tetragonal Cd2Pb2S3Se (space group P4/mmm, #123) by MACE-MPA-0 (machine-learned potential) -> lowest optical phonon at the zone centre (negative if imaginary) -67.34 cm⁻¹
cubic InPtTi6 (space group Pm-3, #200), at 6 GPa by SCAN+rVV10 -> density of states within about 0.2 eV of the Fermi level 1.023 states/eV per atom
tetragonal Cr2C (space group I4/mcm, #140) by PBEsol -> formation energy -0.04 eV/atom
tetragonal AuMgCa2N (space group P4/mmm, #123) by SevenNet-l3i5 (machine-learned potential) -> bulk modulus 59 GPa
monoclinic ZnCu2GeS2Te2 (space group C2, #5), +2.4% biaxial strain in the (001) plane, other dimensions held by HSE06 -> computed smallest direct gap 0.964 eV, energy relative to the unstrained cell 11.00 meV/atom, mean in-plane stress, positive in tension 3.038 GPa
orthorhombic Ga4BPAs4 (space group Imm2, #44) by r2SCAN -> hole mass (harmonic mean over directions) 0.160 m_e
monoclinic InCrTe4 (space group P2/m, #10) by HSE06 (remark: doubtful: it includes the strain energy of another functional's geometry) -> formation energy -0.24 eV/atom
IrAg2CuAl4 (space group P3m1), +1.5% biaxial strain in the (0001) plane by PBEsol -> volume 15.9 Å³/atom
trigonal Al2Cr3NbC2 (space group P3m1, #156), -3% biaxial strain in the (0001) plane by PBEsol+SOC (remark: doubtful: the average over energy may be far from the value at the Fermi level itself, and can even change the other way) -> density of states within about 0.2 eV of the Fermi level 0.688 states/eV per atom
ZrCuSiP (space group P4/nmm) by r2SCAN -> volume 15.2 Å³/atom
tetragonal NiCs2BrCl5 (space group I4mm, #107) by PET-OMat-S (machine-learned potential) -> shear modulus (Hill average) 4.15 GPa, Young's modulus (Hill average) 11.09 GPa, elastic constant C11 18.87 GPa, elastic constant C12 6.06 GPa, elastic constant C13 8.56 GPa, elastic constant C33 17.29 GPa
orthorhombic Zr4MgN5 (space group Immm, #71) by AM05 -> density of states within about 0.2 eV of the Fermi level 0.249 states/eV per atom
rhombohedral Zn4Pt3 (space group R-3m, #166) by PBEsol (remark: without LO-TO splitting) -> highest zone-center phonon frequency 224 cm-1
tetragonal CoFeMn2N4 (space group I-4, #82) by r2SCAN -> density of states within about 0.2 eV of the Fermi level 0.729 states/eV per atom
trigonal AlAgBaF6 (space group P312, #149), at 6 GPa by HSE06 -> onset of strong absorption (10 per μm) 8.582 eV, reflectance at 589 nm 3.566 %, refractive index at 589 nm 1.466, extinction coefficient at 589 nm 0.000, refractive index at 193 nm 1.568, extinction coefficient at 193 nm 0.012
monoclinic PdCoB2 (space group P2_1/c, #14), -1% uniaxial strain along [010] by PBEsol+DMFT -> largest lasting moment of a d shell in the paramagnet 0.175 μB, largest instantaneous moment of a d shell 1.433 μB, mass enhancement of the quasiparticles 1.278
SnVF5 (space group Immm), spins ferromagnetic by r2SCAN (remark: doubtful: differences from other cells or methods may come from unequal k-meshes, smearings or other settings) -> largest spin moment on one atom 1.623 μB
CaIrNi (space group Imma) by PBEsol -> density of states within about 0.2 eV of the Fermi level 0.698 states/eV per atom
RuCu2 (space group P-3m1) by PBEsol -> formation energy 0.21 eV/atom
rhombohedral RhMg3O6 (space group R-3, #148) by PET-OMat-S (machine-learned potential) (remark: without LO-TO splitting) -> highest zone-center phonon frequency 684 cm-1
orthorhombic Ba3SiSe (space group Imma, #74) by MACE-MPA-0+D3(BJ) (machine-learned potential) -> bulk modulus 29 GPa
3C-SiC (space group F-43m, #216), +2% biaxial strain in the (111) plane by GFN1-xTB (tight binding) -> hole mass (harmonic mean over directions) 0.762 m_e, energy relative to the unstrained cell 13.37 meV/atom, mean in-plane stress, positive in tension 9.195 GPa; vs experiment: unstrained SiC (3C, F-43m): hole mass 0.45 m_e
orthorhombic Pt4ScMgSi2 (space group Amm2, #38) by LAK -> computed band gap 0.00 eV
tetragonal Pd3RuGe2Si2 (space group P4mm, #99) by PBEsol -> density of states within about 0.2 eV of the Fermi level 0.255 states/eV per atom, spin polarisation near the Fermi level 20.81 %, largest spin moment on one atom 0.450 μB
Hg3Zn3Se4Te2 (space group P3m1), -3% uniaxial strain along [0001] by r2SCAN -> energy relative to the unstrained cell 5.847 meV/atom, uniaxial stress, positive in tension -2.147 GPa
rhombohedral SnTe2 (space group R-3m, #166), at 2 GPa by r²SCAN+D3(BJ) -> volume 30.0 Å³/atom
tetragonal Ni2Si3 (space group P-4c2, #116) by N12 (remark: doubtful: it includes the strain energy of another functional's geometry) -> formation energy -0.40 eV/atom
Cd3SiS2F6 (space group P-3m1) by MS0 -> computed band gap 3.47 eV
hexagonal CdNiLa (space group P-62m, #189) by r2SCAN -> formation energy -0.33 eV/atom
monoclinic NbCaBa2Se6 (space group C2/m, #12) by SevenNet-0 (machine-learned potential) -> volume 30.2 Å³/atom
trigonal NiKO6I (space group P312, #149), +1.2% uniaxial strain along [0001] by vdW-DF-C09 -> mean electron effective mass 2.78 m_e
ZnGa2Po4 (space group Ama2) by PET-MAD-S 1.6 (machine-learned potential) -> volume 33.1 Å³/atom